Calculated properties

OH-terminated α-cristobalite SiO2(101) with 4.9 single Si-OH groups per nm², band of the Si-O stretch of OH bonded to Si (mixed with the bend of OH bonded to Si; motion of the slab's own bonds; the lower in wavenumber of 2 such; one mode per cell) at the reacting site before the step O-MoCl4* + SiH4 → O-MoHCl3* + SiH3Cl (earlier: MoCl5 binds at O-H and loses Cl as HCl), computational cell 1.6 nm² in area / rev-vdW-DF2 (remark: such values missed their lab check in r2SCAN+rVV10) / harmonic wavenumber: 887 cm⁻¹